Simulation summary

[PET-OMAD-S (machine-learned potential)] CuAg₃Si₂S₂Se₄ (space group P1): shear modulus (Hill average) = 14.75 GPa, Young's modulus (Hill average) = 40.71 GPa, highest zone-centre vibration of the computed cell = 458.4 cm⁻¹, energy of mixing from Cu2SiSSe2 and Ag2SiSSe2 in the Cmc21 structure = 6.979 meV/atom, Poisson's ratio (Hill average) = 0.380, longitudinal speed of sound in a polycrystal = 3.798 km/s
[MS-PBEl] Nb2Mo3S7Se3, neutral Nb-on-Se antisite (site 2 of 3) in a sheet, 30-atom cell, from the pure elements (remark: doubtful: it includes the strain energy of another functional's geometry): formation energy = 3.10 eV
[r²SCAN+SOC] Cd₄SSe₃ (space group C2/m) (remark: doubtful: the gap is so narrow that the bands may be crossed or inverted): theoretical band gap = 0.06 eV
[DFT-LDA] Sc4Ag2ZnGa (space group R-3m), (11-20) surface, 4.7 Å film (remark: doubtful: it includes the strain energy of another functional's geometry): surface energy = 1.44 J/m²
[DFT (PBEsol)] CuHgSeBr (space group Pmma), Al substituting for Hg (site 2 of 2), 1 in 8: substitution energy = -0.10 eV
[DFT (r2SCAN)] NbCoGe (112̄0) (space group P6₃mc), 4.0 Å slab: mean distance to the nearest neighbour = 2.430 Å, distance between the film's outermost nuclei = 2.725 Å, shortest distance between two atoms = 2.410 Å
[hybrid DFT (HSE06)] melilite-type Ba₂CuGe₂O₇ (100), 8.5 Å slab: theoretical band gap = 2.37 eV
[PET-OMat-S (machine-learned potential)] V₈MoW₃Ni₄ (space group I4/mmm): formation energy = -0.04 eV per atom
[DFT (r2SCAN)] LaIrAl, (010) film, about 8 Å thick (on the ordered crystal's own axes), with Ga for the outermost Al: work function = 3.02 eV
[DFT (PBEsol)] LaYAu₄, (101) film, ~10 Å thick, outermost Au replaced by Pd: work function = 3.95 eV
[DFT (r2SCAN)] lutetium disilicate (space group P4₁2₁2), neutral oxygen monovacancy (site 2 of 4), pure-element reservoirs, 44-atom supercell: formation energy = 6.56 eV
[WC] RbLiCl₂ (space group P4/nmm): formation energy = -1.93 eV per atom